DFT results

Compound, Case, Theory, Remark, Share of the conduction band edge on Nb [%], Spin splitting of the conduction band edge (minority minus majority) [eV]
rutile GeO2 (P42/mnm) with Nb on 4.17% of the Ge sites (1.5×10²¹ cm⁻³), "periodic array of neutral dopants, at the undoped r2SCAN lattice, no spin-orbit coupling", HSE06 on r2SCAN geometries, not checked against measurements, 0.4, 0.009